{"formula": "orthorhombic perovskite bismuth indate", "sg": "No. 33", "xc": "TPSSh", "computed energy band gap [eV]": 3.8}
{"formula": "LaRhSi2", "sg": "Cmcm", "case": "(001) surface, 8.4 Å film", "xc": "r2SCAN", "work function Φ [eV]": 3.8}